First-principles data

formula; space group; system; method; remark; E_vac − E_VBM [eV]; experimental value
YSc2N3 (010); Immm; 6.9 Å slab; DFT-r2SCAN; -; 3.44; -
ordered Mg0.5Cd0.5Cl2; C2/m; 2D slab, 2-layer; HSE06@PBE; -; 8.84; -
Sc2GaN3; I4/mmm; (001) surface, 19.7 Å film; BLYP; -; 3.25; -
HfSSe; Cm; 2D slab, 1-layer-thick film; DFT (LDA); -; 5.90; -
GeSSe; P3m1; 2D slab, 1-layer-thick film; DFT-HSE06; doubtful; 6.07; -
t-ZrO2 (100); -; 5.4 Å slab; HSE06@PBE; -; 5.86; -
wurtzite ZnTe (10-10); -; 11.1 Å slab; DFT-PBEsol; -; 5.17; ZnTe (F-43m): ionisation energy = 5.79 eV
wurtzite BN (11-20); -; 5.1 Å slab; SCAN; -; 6.86; -
brucite-type H2NiO2; -; 2D slab, 1-layer-thick film; DFT (LDA); -; 2.17; -
ordered GeSe0.5Te0.5; P21/m; 2D slab, 1-layer-thick film; HSE06@PBE; -; 4.37; -
AlInO3 (11-20); R3c; 5.2 Å slab; DFT (LDA); -; 6.75; -
SnZnS2; -; 2D slab; HSE06@PBE; doubtful; 6.58; -